Task: estimate the transition-state theory on HSE06-D3(BJ)//r2SCAN+rVV10 result for bis(ethylcyclopentadienyl)ruthenium adsorbed on a full inhibitor layer of butyltrihydroxysilane (bound by Si(nBu)(OH)3 → SiC4H11O3* + H*; 2.8 per nm²), less one molecule per cell, on methylated a-SiO2 representing SiOCH, with surface densities of 2.8 nm⁻² for Si-CH3 and 1.4 nm⁻² for OH (1.45 nm² cell, gas at 10 Pa) (remark: not checked against measurements; one patch of a glass that a learned potential made; the slab may have a lower form; with estimated vibrations).
Answer: log10 of the equilibrium fractional coverage by the intact molecule at 250 °C, ignoring reactions -5.9